DFT results

When hcp lithium metal is calculated with PBE, the D_calc is 0.569 g/cm^3, the avg. NN distance rNN is 3.042 Å, the cell parameter a is 3.077 Å, the cell parameter along the c axis is 4.939 Å and the average distance from the Li site to its 12 nearest neighbors is 3.060 Å. Measurements on it find a density of 0.544 g/cm³ (hcp, 78 K, X-ray diffraction) and a = 3.111 Å (alpha, hcp (Mg type), below 72 K).

We ran MACE-MPA-0 (machine-learned potential) on CrMoW2N4 (#164) (remark: without LO-TO splitting) and found that its highest Γ-point phonon frequency is 622 cm^-1.

When AlGaInP3 (#156) ((0001)-plane biaxial strain: -2%) is calculated with PBEsol, the E(ε) − E(0) is 9.408 meV atom⁻¹ and the mean in-plane stress σ∥ (positive = tensile) is -3.529 GPa.

We ran GFN1-xTB (tight binding) on MoW3S8 (#44) and found that its me* is 0.83 m_e.